Computed values

Formula & System & Functional & Remark & net per-cycle Cu growth at 400 °C [atoms/nm²] \\
\hline
thermal ALD of Cu on Cu(111) from [Cu(Me-amd)]2, then chd & doses: 10 Pa for 2 s then 100 Pa for 10 s, with 5 s purges, Me-amd: N,N'-dimethylacetamidinate, chd: 1,3-cyclohexadiene & a mean-field microkinetic model on r²SCAN+rVV10//rev-vdW-DF2 (worse than guessing on published processes) & this model missed its lab check; the precursor already loosens a ligand as it lands; the model has no sink for the precursor's carbon, so any that stays limits growth; unlimited, CVD-like growth from an endless supply of gas, with solid C favoured & 240000 \\